Computed values

Compound	Case	Functional	Remark	Ground-state spin multiplicity
gaseous InH2(AsH3)⁺	cation of: (arsine)dihydridoindium	ωB97M-V//ωB97X-D3(BJ)	-	1
gaseous MoCp2Me⁺	cation of: bis(cyclopentadienyl)(methyl)molybdenum	ωB97M-V//ωB97X-D3(BJ)	a ground state's spin is unsure	3